DFT results

[r2SCAN+SOC] Pd5Cu2Sb in Fmmm, Ga atom occupying a Sb lattice site, 1 out of 4 (remark: doubtful: it includes the strain energy of another functional's geometry): substitutional energy = -0.3 eV